{"compound": "Co₂Ag₂SiGe₃", "space_group": "Pm", "method": "r2SCAN+rVV10", "remark": "doubtful: it includes the strain energy of another functional's geometry", "mixing energy relative to CoAgSi₂ and CoAgGe₂ in the Pmc21 structure [meV/atom]": -3.226}
{"compound": "CoAgSiGe", "space_group": "Pmc2₁", "method": "LDA (VWN)", "remark": "doubtful: it includes the strain energy of another functional's geometry", "mixing energy relative to CoAgSi₂ and CoAgGe₂ in the Pmc21 structure [meV/atom]": -7.318}